Within r2SCAN, As substituting for Si at the Ti₅Si₃(101̄1)/Si(001) interface (0.56×10¹⁴ per cm²) (remark: another sort of site lies lower; an idealized interface; this method failed its lab check) is found to have a change in n-type Schottky barrier height (doped − undoped) of 0.00 eV.

Within r2SCAN+rVV10, the ThRh₃ (111)/Pt (111) interface is found to have a work per unit area to separate the interface into two free surfaces of 4.04 J m⁻², a minimum distance across the interface d_min of 2.57 Å and a Φ(ThRh₃) − Φ(Pt) of -1.90 eV.

Within r2SCAN+rVV10, the CaZnF₄ (001)/Si₃Ge (110) [diamond structure (100)] interface is found to have a minimum distance across the interface d_min of 1.72 Å and a potential step due to the interface dipole of -1.32 eV.

the CdSiAs₂ (101)/CdSnP₂ (101) interface was studied in r2SCAN+rVV10, where its reversible work per unit area to separate the interface into two free surfaces equals 1.61 J m⁻², its closest atomic contact across the interface equals 2.26 Å and its interface dipole barrier equals 0.02 eV.

amorphous Ba2Lu2O5 on GaN was studied in dielectric-dependent PBE0 (remark: a learned potential made the glass), where its computed band gap of the dielectric equals 4.867 eV.

Within r2SCAN, GaP (100) contacted by HfPt₃ is found to have an interfacial energy of 1.22 J m⁻².

Cd(0001) on HfO2(210) (polar orthorhombic hafnia structure) was studied in r2SCAN+rVV10, where its interfacial distance equals 2.30 Å.

a-HfO₂ with a crystalline TaZrN₂ overlayer, with 4.5 interfacial O atoms per nm² was studied in r2SCAN (remark: a learned potential made the glass), where its metal work function after separation from the dielectric equals 5.623 eV.